[PBEsol with a finer k-mesh on r²SCAN+rVV10 geometries] shorted thin-film capacitor of wurtzite-structured Al0.75Sc0.25N(0001) with N-terminated ZrN(111) as top and bottom electrodes, 8 cation planes thick, ordered alloy with zigzag chains of the rarer cation, rock-salt ZrN strained to fit the film, single domain (remark: the same calculation in HSE06 missed its lab check; an electrode reconstructed; an interface reacted): conduction-band offset from the electrode Fermi level (P away from the interface) = 2.65 eV, electron barrier height for polarization directed toward the interface = 2.15 eV, p-type Schottky barrier with polarisation pointing away from the interface = 0.72 eV, hole injection barrier at the electrode to which the polarization points = 1.22 eV
[r²SCAN+rVV10] otherwise H-terminated 4H-SiC(0001) with bilayer steps, reaction SiH2Cl2(g) → SiHCl2* + H* (dissociative adsorption; SiHCl2 goes to the C atom and H to the Si atom) at an atom of a step's edge and a top atom bonded to it (bare C and bare Si), 2.62 nm² cell (remark: not checked against measurements): adsorption energy before reaction, E(adsorbed) − E(separated) = -0.66 eV, energy change on going from the separated reactants to the product = -2.64 eV